- amorphous Ta0.57Bi0.43O2.07: r²SCAN+rVV10 (remark: a learned potential made the glass) density ρ 8.286 g cm⁻³, Young's modulus 69.7 GPa, average coordination number of the cations 5.78, average distance between bonded atoms 2.132 Å, ΔEf -2.46 eV atom⁻¹
- amorphous Si0.53B0.47O1.77: r²SCAN+rVV10 (remark: a learned potential made the glass) density ρ 2.016 g cm⁻³, Young's modulus 36.3 GPa, average coordination number of the cations 3.52, average distance between bonded atoms 1.518 Å, ΔEf -2.78 eV atom⁻¹
- Fe0.83P0.17 glass: DFT (r2SCAN) (remark: a learned potential made the glass) density ρ 7.198 g cm⁻³, average number of nearest neighbors per atom 12.4, average distance between bonded atoms 2.574 Å, ΔEf -0.0738 eV atom⁻¹
- amorphous La0.5Ti0.26Nb0.24O1.87: r²SCAN+rVV10 (remark: a learned potential made the glass) density ρ 5.392 g cm⁻³, Young's modulus 87.6 GPa, average coordination number of the cations 6.43, average distance between bonded atoms 2.263 Å, ΔEf -3.47 eV atom⁻¹
- Zr0.53Hf0.34P0.13 glass: DFT (r2SCAN) (remark: a learned potential made the glass) density ρ 8.747 g cm⁻³, average number of nearest neighbors per atom 12.0, average distance between bonded atoms 3.124 Å, ΔEf -0.288 eV atom⁻¹
- amorphous Zn0.54Ge0.3Sn0.16O1.46: r²SCAN+rVV10 (remark: a learned potential made the glass) density ρ 5.412 g cm⁻³, Young's modulus 94.8 GPa, average coordination number of the cations 4.61, average distance between bonded atoms 1.949 Å, ΔEf -1.68 eV atom⁻¹
- Fe0.6Y0.19B0.14Si0.07 glass: DFT (r2SCAN) (remark: a learned potential made the glass) density ρ 6.120 g cm⁻³, average distance between bonded atoms 2.687 Å, ΔEf -0.0253 eV atom⁻¹
- amorphous hafnium lutetium oxynitride (Hf0.85Lu0.15O0.77N0.77): r²SCAN+rVV10 (remark: a learned potential made the glass) density ρ 10.03 g cm⁻³, Young's modulus 153 GPa, average coordination number of the cations 5.83, average distance between bonded atoms 2.157 Å, ΔEf -2.70 eV atom⁻¹
- Co0.82Zr0.07B0.06P0.05 glass: DFT (r2SCAN) (remark: a learned potential made the glass) density ρ 8.327 g cm⁻³, average number of nearest neighbors per atom 12.2, average distance between bonded atoms 2.519 Å, ΔEf -0.0259 eV atom⁻¹
- amorphous silicon boron oxynitride (Si0.64B0.36O1.439N0.254): r²SCAN+rVV10 (remark: a learned potential made the glass) density ρ 2.185 g cm⁻³, Young's modulus 62.8 GPa, average coordination number of the cations 3.60, average distance between bonded atoms 1.567 Å, ΔEf -2.48 eV atom⁻¹
- Fe0.39Ni0.28B0.27Co0.06 glass: DFT (r2SCAN) (remark: a learned potential made the glass) density ρ 7.626 g cm⁻³, average number of nearest neighbors per atom 12.0, average distance between bonded atoms 2.391 Å, ΔEf -0.0469 eV atom⁻¹
- amorphous Te0.64Sb0.18Si0.18: r²SCAN+rVV10 (remark: a learned potential made the glass) density ρ 5.044 g cm⁻³, Young's modulus 18.4 GPa, average number of nearest neighbors per atom 2.62, average distance between bonded atoms 2.692 Å, ΔEf 0.00927 eV atom⁻¹